{"formula": "substitutional N on an O site near the amorphous Al2O3/amorphous InGaZnO4 interface", "case": "2.7 Å into the amorphous Al2O3 from interface 1", "xc": "r²SCAN", "remark": "one site in one model; a metastable level in HSE06; includes a wider rearrangement of the stack; the same calculation in HSE06 missed its lab check", "(+3/+2) charge transition level above the VBM of amorphous InGaZnO4 [eV]": 0.61, "(+2/+1) charge transition level above the VBM of amorphous InGaZnO4 [eV]": 1.26, "(+1/0) charge transition level above the VBM of amorphous InGaZnO4 [eV]": 0.78, "(0/-1) charge transition level above the VBM of amorphous InGaZnO4 [eV]": 0.55}
{"formula": "substitutional N on an O site with added F near the amorphous SiO2/amorphous InGaZnO4 interface", "case": "3.0 Å into the amorphous InGaZnO4 from interface 1", "xc": "TASK", "remark": "one site in one model; one charge is only metastable; includes a wider rearrangement of the stack; an unsure charge correction; its depth differs with its charge; the same calculation in HSE06 missed its lab check", "(+5/+4) charge transition level above the VBM of amorphous InGaZnO4 [eV]": -2.43}